Calculated properties

Compound & Space group & Method & Result & experiment \\
\hline
β-WO$_{3}$ & Pbcn & r2SCAN & frequency of the most intense Raman mode 799 1/cm; percent area of the most intense Raman band 42; absolute Raman scattering efficiency of the strongest line 4700 ×10⁻⁹ per cm per sr; Raman scattering efficiency dS/dΩ summed over all modes 11000 ×10⁻⁹ per cm per sr; average electronic dielectric constant 5.30 & WO3 (P21/c): electronic permittivity = 5 (300 K) \\
AlB2-type MnB2 & P6/mmm & r2SCAN & frequency of the most intense Raman mode 876 1/cm & - \\